Simulation summary

RPBE//r2SCAN+rVV10 gives the reaction O-SiH2(NEt2)* + N2O → O-SiH(NEt2)(OH)* + N2 (oxidant's insertion; following O-H* + SiH2(NEt2)2 → O-SiH2(NEt2)* + HNEt2; the grafted Si is bonded to one O of the surface) on α-cristobalite SiO2(101) with 4.9 single silanols per nm² (1.63 nm² cell) (remark: not checked against measurements) a binding energy before reaction (negative if bound) of 0.18 eV, a reaction energy ΔE, separated reactants → separated products of -3.60 eV, a reaction energy from separated reactants to separated products, best site found of -3.67 eV, a pre-desorption reaction energy, from separated reactants to adsorbed products of -3.56 eV and an energy required to desorb the gaseous product of -0.03 eV.
r2SCAN with semicore states predicts that an O atom (bonded to 1 In and 2 Ga at 1.84 to 2.23 Å) in InGaZnO4 quenched into the amorphous state at 270 K ps⁻¹ (defect-free, quenched sample 1) (remark: such values missed their lab check; a learned potential made the glass) has a ¹⁷O quadrupolar coupling constant C_Q of 4.82 MHz.